Compound; System; Theory; ECN of Zr; d_mean(Zr), bond length [Å]; ECN of O; d_mean(O), bond length [Å]
orthorhombic ZrO2 (space group Pbca, antipolar); clamped to the polar phase's (111) plane at 0% biaxial strain, in its own lowest orientation; r2SCAN+rVV10; 6.8; 2.152; 3.5; 2.149
polar orthorhombic (Pca21) ZrO2 with uncompensated vacancies on 1.56% of the O sites; (111) film at +2% biaxial strain, Zr32O63 cell; r2SCAN+rVV10; 6.5; 2.153; 3.4; 2.153